{"formula": "amorphous multicomponent oxide with In, Ga and Zn cations in a mole ratio of 1:4:1", "case": "O atom (bonded to 1 In and 2 Ga; 3.78 Å from the defect) at an O vacancy (charge 0; the missing O was bonded to 1 In and 2 Ga; nearest metals Ga at 1.6 Å, Ga at 1.7 Å, In at 2.0 Å, Ga at 3.0 Å and Ga at 3.3 Å)", "xc": "r2SCAN", "remark": "not checked against measurements; a learned potential made the glass; with the core hole its sign may differ", "O 1s binding energy shift in the initial-state approximation, relative to the O mean in the pristine film [eV]": -0.58, "initial-state O 1s core-level binding energy shift relative to the same atom in the defect-free structure [eV]": 0.02}
{"formula": "clean Ge(001)-(2×1)", "case": "reaction Ga (adatom) + Ge (top layer) → Ga (top layer) + Ge (adatom) (an adatom's exchange into the top layer), 2.56 nm² cell", "xc": "r2SCAN+rVV10", "remark": "not checked against measurements", "Ea [eV]": 0.86, "Ea,rev [eV]": 0.50}
{"formula": "gas-phase dissociative ionization e⁻ + Me2SO → CH3S(O)CH2⁺ (rearranged) + H + 2 e⁻", "case": "parent molecule: dimethyl sulfoxide", "xc": "ωB97M-V//ωB97X-D3(BJ)", "remark": "not checked against measurements", "0 K thermochemical limit for the reaction [eV]": 11.49}
{"formula": "adsorbate-free Ge(100) with buckled Ge-Ge dimers in a p(2×2) arrangement", "case": "C atom (in CO; bonded to O, and to Ge of the surface) of reacted Mo(CO)6 (split into C5MoO5 (on Ge) and CO (on Ge)), coverage 0.78 per nm²", "xc": "r2SCAN on r2SCAN+rVV10 geometries", "remark": "other products may be lower; less sure, as electrons probably drifted into a level that the hole pulls down", "Bader charge of C with the core hole (hole charge included) [e]": 0.25, "adsorbate's uptake of Bader electrons in response to core ionisation (overstates the charge transfer)": 0.83}
{"formula": "amorphous multicomponent oxide with In, Ga and Zn cations in a mole ratio of 3:1:2", "case": "O atom (bonded to 3 In and 1 Ga at 2.10 to 2.36 Å), defect-free, quenched sample 4", "xc": "LAK on r2SCAN geometries", "remark": "such values missed their lab check; a learned potential made the glass", "¹⁷O quadrupole coupling C_Q (eQV_zz/h) [MHz]": -3.14}
{"formula": "the gas-phase reaction BiMe2(NMe2) → BiMe2 + NMe2", "xc": "a collision-limit estimate on CCSD(T)//PBE0-D3(BJ)", "remark": "not checked against measurements", "log10 k∞ (s⁻¹), upper bound, 200 °C": -1.5, "log10 k∞ (s⁻¹), upper bound, 300 °C": 2.1, "log10 k∞ (s⁻¹), upper bound, 400 °C": 4.6}
{"formula": "low-density amorphous InGaZnO4 (4.75 g/cm³)", "case": "Zn atom (bonded to 3 O; 3.68 Å from the defect) at interstitial H (charge +1; as a hydroxyl; nearest metals Zn at 2.5 Å, Ga at 2.6 Å, Zn at 2.6 Å, In at 2.6 Å and In at 2.8 Å)", "xc": "r2SCAN", "remark": "not checked against measurements; a learned potential made the glass; without the cell's charged background, about 0.2 eV higher per unit of positive charge; with the core hole its sign may differ", "Zn 1s binding energy shift in the initial-state approximation, relative to the Zn mean in the pristine film [eV]": 0.36, "initial-state Zn 1s core-level binding energy shift relative to the same atom in the defect-free structure [eV]": -0.17}
{"formula": "gas-phase reaction BaEt2 → BaHEt + C2H4", "xc": "transition-state theory on ωB97M(2)//PBE0-D3(BJ)", "remark": "not checked against measurements; the saddle lies below the separated products", "log10 of the high-pressure-limit unimolecular rate constant k∞ in s⁻¹ at 200 °C": 4.2, "log10 of the high-pressure-limit unimolecular rate constant k∞ in s⁻¹ at 300 °C": 5.8, "log10 of the high-pressure-limit unimolecular rate constant k∞ in s⁻¹ at 400 °C": 7.0}